Computed values

Q: What does r²SCAN+rVV10 give for rhombohedral RbLi2YBr6 in R3?
A: The DOS effective mass md* of the conduction band is 14 mₑ, the effective conduction band density of states (300 K) is 1.3e+21 cm⁻³, the gap to the next-higher conduction band is 0.01 eV, the hole effective mass is 3.3 mₑ, the hole density-of-states effective mass is 14 mₑ and the NV (300 K) is 1.3e+21 cm⁻³.

Task: estimate the DFT-r2SCAN result for triclinic KRhHF6 in P1.
Answer: DOS effective mass md* of the conduction band 19 mₑ, effective conduction band density of states (300 K) 2.1e+21 cm⁻³, energy separation to the next conduction band of the same spin 2.04 eV, spin splitting between the conduction band edges 1.73 eV, hole density-of-states effective mass 20 mₑ and NV (300 K) 2.3e+21 cm⁻³

Q: What does DFT-r2SCAN give for orthorhombic AcScO3 in Imma?
A: The DOS effective mass md* of the conduction band is 1.2 mₑ, the effective conduction band density of states (300 K) is 3.4e+19 cm⁻³, the gap to the next-higher conduction band is 0.15 eV, the hole effective mass is 1.5 mₑ, the hole density-of-states effective mass is 1.5 mₑ and the NV (300 K) is 4.8e+19 cm⁻³.

Task: estimate the DFT-r2SCAN result for triclinic SrAgW2O8 in P-1.
Answer: DOS effective mass md* of the conduction band 7.3 mₑ, effective conduction band density of states (300 K) 5e+20 cm⁻³, energy separation to the next conduction band of the same spin 2.58 eV, hole effective mass 0.82 mₑ, hole density-of-states effective mass 2.0 mₑ and NV (300 K) 7.3e+19 cm⁻³

Task: estimate the r²SCAN+rVV10 result for tetragonal BeNH in P4/nmm.
Answer: DOS effective mass md* of the conduction band 0.52 mₑ, effective conduction band density of states (300 K) 9.3e+18 cm⁻³, gap to the next-higher conduction band 1.04 eV, hole effective mass 1.3 mₑ, hole density-of-states effective mass 2.7 mₑ and NV (300 K) 1.1e+20 cm⁻³

Task: estimate the DFT-r2SCAN result for trigonal RbTlPtF6 in P312.
Answer: DOS effective mass md* of the conduction band 7.8 mₑ, effective conduction band density of states (300 K) 5.4e+20 cm⁻³, gap to the next-higher conduction band 0.06 eV, hole effective mass 12 mₑ, hole density-of-states effective mass 16 mₑ and NV (300 K) 1.7e+21 cm⁻³

Task: estimate the r²SCAN+U+rVV10 result for monoclinic Cs3RbV2Br9 in C2/m.
Answer: DOS effective mass md* of the conduction band 12 mₑ, effective conduction band density of states (300 K) 1e+21 cm⁻³, energy separation to the next conduction band of the same spin 1.88 eV, hole effective mass 24 mₑ, hole density-of-states effective mass 8.6 mₑ and NV (300 K) 6.3e+20 cm⁻³

Q: What does DFT-r2SCAN give for EuAlTeO6 in P312?
A: The DOS effective mass md* of the conduction band is 11 mₑ, the effective conduction band density of states (300 K) is 8.8e+20 cm⁻³, the energy separation to the next conduction band of the same spin is 3.61 eV, the spin splitting between the conduction band edges is 3.44 eV, the hole effective mass is 4.3 mₑ and the hole density-of-states effective mass is 4.8 mₑ.

Task: estimate the DFT-r2SCAN result for tetragonal AgPdRhF6 in P4_2nm.
Answer: DOS effective mass md* of the conduction band 8.8 mₑ, effective conduction band density of states (300 K) 6.5e+20 cm⁻³, energy separation to the next conduction band of the same spin 0.00 eV, hole effective mass 16 mₑ, hole density-of-states effective mass 15 mₑ and NV (300 K) 1.4e+21 cm⁻³

Q: What does r²SCAN+rVV10 give for C12H12FeO6 in P21/c?
A: The DOS effective mass md* of the conduction band is 3.9 mₑ, the effective conduction band density of states (300 K) is 1.9e+20 cm⁻³, the energy separation to the next conduction band of the same spin is 0.00 eV, the spin splitting between the conduction band edges is 0.12 eV, the hole effective mass is 1.3 mₑ and the hole density-of-states effective mass is 5.0 mₑ.

Task: estimate the r²SCAN+rVV10 result for triclinic C16H16CuN2O10 in P-1.
Answer: DOS effective mass md* of the conduction band 9.9 mₑ, effective conduction band density of states (300 K) 7.9e+20 cm⁻³, energy separation to the next conduction band of the same spin 0.01 eV, spin splitting between the conduction band edges 0.00 eV, hole effective mass 24 mₑ and hole density-of-states effective mass 8.1 mₑ

Task: estimate the r²SCAN+rVV10 result for C12H20OS4 in P-1.
Answer: DOS effective mass md* of the conduction band 5.5 mₑ, effective conduction band density of states (300 K) 3.2e+20 cm⁻³, gap to the next-higher conduction band 0.06 eV, hole effective mass 12 mₑ, hole density-of-states effective mass 11 mₑ and NV (300 K) 9e+20 cm⁻³